Calculated properties

| Formula | Space group | System | Method | Remark | Electron affinity (EA) [eV] |
|---|---|---|---|---|---|
| NdO2 | #12 | (010) surface plane, film thickness 4.0 Å | DFT-PBEsol | - | 2.89 |
| Nb2Sn3S10 | C2/m | sheet, 1 layer | TASK | - | 5.51 |
| WNiO4 | #14 | (010) surface plane, film thickness 4.7 Å | BEEF-vdW | - | 6.54 |
| FeSrO6I | #149 | (11-20) surface plane, film thickness 5.2 Å | DFT-r2SCAN | not the ground state | 5.55 |